Simulation summary

## Rh7Mg4P6(111) surface (Im-3m)
r²SCAN results
remark: on (111), C next to Rh, O to Mg and Rh
Ea(CO2* dissociation, r2SCAN): 1.34 eV
r²SCAN barrier height Eb for dissociative chemisorption of gaseous CO2: 0.62 eV
CO2 dissociated-state energy with the fragments next to each other (r2SCAN meta-GGA): 0.15 eV
r2SCAN saddle-point energy for CO2 dissociation: 0.62 eV